- CaNiGa<sub>6</sub> (P4/mmm), neutral point defect V<sub>Ga</sub> (5-fold site), 32-site supercell: GGA-PBEsol D(E) averaged from about 0.4 eV below to about 0.4 eV above E<sub>F</sub> 0.321 states/eV per atom